Simulation summary

Within r²SCAN, anticotunnite lithium sulfide (under biaxial strain of -1% in the (100) plane) is found to have a static ε_r of 13.6.